DFT results

Sc2Se2Te [Immm], -0.5% (001) biaxial strain by DFT (PBEsol) -> CBM effective mass 0.41 m_e
hexagonal Ge2Bi2Te5 [P-3m1], -2.4% biaxial strain in the (0001) plane by rev-vdW-DF2 -> CBM effective mass 0.14 m_e
CS2 [P42/mnm], external pressure of 2 GPa by r2SCAN+rVV10 -> CBM effective mass 0.86 m_e
C4H16B5NO11 [P1], +1.5% (001) biaxial strain by r2SCAN+D3(BJ) (remark: doubtful: the cell isn't fully relaxed) -> CBM effective mass 0.71 m_e
C32H30O8S2 [P-1], external pressure of 1.5 GPa by rev-vdW-DF2 (remark: doubtful) -> CBM effective mass 3.68 m_e
NaBa4Ta3O12 [Im-3m], +1.5% shear strain between [110] and [001] by r2SCAN meta-GGA -> CBM effective mass 0.83 m_e
Na2TlPTe4 [I-42m] by DFT (PBEsol) (remark: doubtful: it relaxed to a cell whose proportions differ from the given one's by over 8%) -> CBM effective mass 0.38 m_e
MgHgSn2O6 [R3] by r2SCAN meta-GGA -> CBM effective mass 0.23 m_e
Pb3Zn2CdS3Se3 [Cm] by DFT (PBEsol) (remark: doubtful) -> CBM effective mass 0.75 m_e
Sn2ZnO2Cl2 [C2/m] by r2SCAN meta-GGA -> CBM effective mass 0.47 m_e
C2H8FN4O4P [Cc], uniaxial strain ε = -1.6% along [001] by r2SCAN+D3(BJ) (remark: doubtful) -> CBM effective mass 3.36 m_e
ordered Ge0.75Si0.25C [P-6m2], uniaxial strain ε = -2% along [11-20] by rev-vdW-DF2 -> CBM effective mass 0.37 m_e
CaTiAs2O8 [C2/m] by DFT (PBEsol) (remark: doubtful) -> CBM effective mass 1.16 m_e
SrCF [C2/m] by HSEsol -> CBM effective mass 0.80 m_e
BiSb3SeTe5, free-standing 2D crystal, +4% in-plane uniaxial strain perpendicular to the shortest lattice vector, other dimensions fixed by DFT (PBEsol) -> CBM effective mass 0.10 m_e
PtN2 [Pa-3], -0.8% biaxial strain in the (001) plane by r2SCAN+D3(BJ)+SOC -> CBM effective mass 0.46 m_e
MgAlInGeO6 [R3], on the lattice of MgAlInSnO6 by r2SCAN+rVV10 -> CBM effective mass 0.28 m_e
Li3SbS3 [R-3], -2% (0001) biaxial strain by DFT-LDA -> CBM effective mass 0.86 m_e
GaSCl [Amm2], -0.75% (001) biaxial strain by rev-vdW-DF2 -> CBM effective mass 0.30 m_e
TiBr2I2 [Cmmm] by r2SCAN+D3(BJ) (remark: doubtful) -> CBM effective mass 0.59 m_e
Al8C2S7O [Cm], +1.5% biaxial strain in the (010) plane, other dimensions held by MS-PBEl -> CBM effective mass 0.34 m_e
magnesium cadmium zinc telluride MgCd2ZnTe4 [R3m], ordered R3m structure with 30% unlike-atom pairs by GAM -> CBM effective mass 0.10 m_e
Na3Ba3P2Bi [P-62m], external pressure of 3 GPa by DFT (PBEsol) -> CBM effective mass 0.24 m_e
BaPbScNbO6 [R3] by DFT (PBEsol) -> CBM effective mass 0.85 m_e
lithium actinium arsenide Li3AcAs2 [P-3m1] by N12-SX -> CBM effective mass 0.28 m_e
In2Ga2SSe5 [Cm] by r2SCAN+D3(BJ) (remark: doubtful) -> CBM effective mass 0.30 m_e
Ca2BiTlS5 [Cmc21], at 6 GPa by DFT (PBEsol) -> CBM effective mass 0.14 m_e
C8O4Te2 [Pnnm] by HLE17 -> CBM effective mass 2.04 m_e
C22H8NiO6S12 [P21/c], at 1.5 GPa by HSE06+D3(BJ) (remark: doubtful: the result may have an error that comes from the set-up or the analysis) -> CBM effective mass 1.98 m_e
NbIrSi [F-43m] by DFT-LDA -> CBM effective mass 0.18 m_e
Li-Ti-Rh-Pb compound LiTiRhPb [F-43m] by LDA (VWN) -> CBM effective mass 0.98 m_e
hafnium oxide HfO2 [Pa-3], with the lattice vectors of PtO2 by M06-SX -> CBM effective mass 0.55 m_e